Mo2WSnO8 (Cm), temperature: 300 by Boltzmann equation in PET-MAD, on a structure that the potential relaxed and DFT didn't => fractional contribution of the wave-like channel to κph at room temperature from the BTE using a machine-learning potential (MLP) 0.81 %, four-phonon scattering fraction for heat-carrying phonons at room temperature (BTE, MLIP) 2.4 %, phonon mean free path at 50% cumulative lattice thermal conductivity at room temperature (BTE, machine-learning potential) 82.8 nm, 300 K lattice thermal conductivity (LTC) along a from the Peierls–Boltzmann equation using a machine-learned potential 16.77 W m⁻¹ K⁻¹, lattice thermal conductivity κb at room temperature from BTE calculations with an ML potential 19.58 W m⁻¹ K⁻¹, lattice contribution to the c-axis thermal conductivity at room temperature from Boltzmann transport theory with a machine learning potential (MLP) 12.15 W m⁻¹ K⁻¹
VCr2SrO6 (Cmc21), temperature: 300 by Boltzmann equation in PET-OMat, on a structure that the potential relaxed and DFT didn't => fractional contribution of the wave-like channel to κph at room temperature from the BTE using a machine-learning potential (MLP) 7.24 %, four-phonon scattering fraction for heat-carrying phonons at room temperature (BTE, MLIP) 4.5 %, phonon mean free path at 50% cumulative lattice thermal conductivity at room temperature (BTE, machine-learning potential) 11.2 nm, 300 K lattice thermal conductivity (LTC) along a from the Peierls–Boltzmann equation using a machine-learned potential 8.94 W m⁻¹ K⁻¹, lattice thermal conductivity κb at room temperature from BTE calculations with an ML potential 8.26 W m⁻¹ K⁻¹, lattice contribution to the c-axis thermal conductivity at room temperature from Boltzmann transport theory with a machine learning potential (MLP) 2.80 W m⁻¹ K⁻¹